{"compound": "PbSnP2", "space_group": "P3m1", "method": "PBE+D3(BJ)", "hole mass (harmonic mean over directions) [m_e]": 0.401}
{"compound": "ZrSnS2Se2", "space_group": "P3m1", "method": "LDA (VWN)", "hole mass (harmonic mean over directions) [m_e]": 0.294}
{"compound": "HfWO5", "space_group": "Pmn2_1", "system": "+2% equibiaxial strain in (100)", "method": "DFT-PBE", "hole mass (harmonic mean over directions) [m_e]": 1.537, "energy relative to the unstrained cell [meV/atom]": 10.03, "mean in-plane stress, positive in tension [GPa]": 5.582}
{"compound": "GeSi2N4", "space_group": "Pm", "system": "+0.5% uniaxial deformation along [100]", "method": "DFT-PBE", "hole mass (harmonic mean over directions) [m_e]": 1.219, "energy relative to the unstrained cell [meV/atom]": 0.220, "uniaxial stress, positive in tension [GPa]": 1.351}
{"compound": "TlBiSe2", "space_group": "R-3m", "method": "DFT-r2SCAN", "hole mass (harmonic mean over directions) [m_e]": 0.169, "melting point [K]": 1011, "experimental value": "melting point = 720 °C"}
{"compound": "Sc2InAlO6", "space_group": "R3", "system": "+1% biaxial strain in the (0001) plane", "method": "DFT (LDA)", "remark": "doubtful", "hole mass (harmonic mean over directions) [m_e]": 1.355}
{"compound": "HfZrGe2O8", "space_group": "I-4", "system": "-0.5% uniaxial deformation along [110]", "method": "DFT-PBE", "remark": "doubtful", "hole mass (harmonic mean over directions) [m_e]": 1.454}
{"compound": "Pb2MgSeTe2", "space_group": "P-3m1", "method": "DFT-PBE", "hole mass (harmonic mean over directions) [m_e]": 0.184, "shear modulus (Hill average) [GPa]": 23.05, "Young's modulus (Hill average) [GPa]": 58.81, "elastic constant C11 [GPa]": 71.52, "elastic constant C12 [GPa]": 27.34}